First-principles data

SbTaCl₈ in P2 was studied in LDA (remark: doubtful: it includes the strain energy of another functional's geometry), where its energy of formation equals -1.33 eV/atom. Within PBEsol, NbBiO₄ in Cmmm is found to have a bulk modulus of 163 GPa. Within LDA, a 2D form of GeAsSe (under an in-plane biaxial strain of +2%) is found to have an electron affinity of 4.23 eV. MgTe in F-43m was studied in PBE, where its density equals 3.659 g/cm³, its mean distance to the nearest neighbour equals 2.818 Å, its lattice constant a equals 6.509 Å and its shortest distance from Mg to another atom equals 2.818 Å. Experiment gives it a = 6.42 Å (zincblende). Experiment gives MgTe (wurtzite, P63mc) a density of 3.86 g/cm³ (calculated (X-ray) density). Within PBEsol, AuMn in Pm-3m (on the lattice of NiMn) is found to have a net moment of 1.63 μB/atom. AlInPSb in P3m1 (using the InAlAsSb cell parameters) was studied in PBE+D3(BJ), where its bulk modulus equals 45 GPa. Within PBEsol, NbGaSr₃O₇ in I4mm (+2% equibiaxial strain in (001)) is found to have a computed band gap of 0.39 eV. Within PBE, GeSi₁₁ in Cm (biaxially strained by +3.6% in the (001) plane, cell otherwise fixed) is found to have a hole mass (harmonic mean over directions) of 0.185 m_e and a mean in-plane stress, positive in tension of 6.505 GPa.